Simulation summary

formula; space group; system; functional; result
RuBe3; I4/mmm; (001) surface; DFT-r2SCAN; specific surface energy 2.5 J m-2
ZnCd2Mg4Li14Si7Te28; Cm; -; r2SCAN with the gap of HSE06, with independent particles; "extinction coefficient κ of the film at a wavelength of 248 nm 1.51; film refractive index at 248 nm 2.70"
Cr3VSi; R3m; -; DFT-HSE06; theoretical energy gap 1.0 eV
Ti4C3S; P63/mmc; -; DFT-r2SCAN; phonon-limited resistivity at 300 K along the most conductive direction (r2SCAN, with any spin-orbit correction) 29.10 uOhm cm
double perovskite InBa2SbO6; -; wavelength: 266, thickness: 1200, diameter: 40, bias: 3, gap: HSE06, bands: semilocal; HSE06, with r2SCAN's spin-orbit correction; theoretical band gap energy E_g of the photodiode material 2.71 eV
MgCd2As2; P42/nmc; temperature: 300; r2SCAN+rVV10; κ_L along c at 300 K (r2SCAN-BTE) 1.11 W/mK
TiCoSe; R3m; -; DFT-r2SCAN; bulk modulus K 97 GPa
YFe3IrAs12; R-3; -; DFT-r2SCAN; heat of formation -0.4 eV atom⁻¹